Computed values

r2SCAN+rVV10 run on rhombohedral Na₂Sn(OH)₆ (sodium stannate trihydrate) (R-3) finished: E_above_hull = 8 meV/atom, E_coh per atom = 3.91 eV per atom, density = 3.19 g/cm^3, energy of formation including the spin-orbit interaction = -1.456 eV per atom [lab value: density = 3.06 g/cm³]